gaseous SiCl3(NMe2)⁻, doublet, anion of: trichloro(dimethylamino)silane; ωB97X-D3(BJ); largest Cl–Si–N bond angle 104 °
gaseous SiCl3(NHMe), name: trichloro(methylamino)silane; ωB97X-D3(BJ); largest Cl–Si–N bond angle 114 °
gaseous SiCl3(NEt2), name: trichloro(diethylamino)silane; ωB97X-D3(BJ); largest Cl–Si–N bond angle 114 °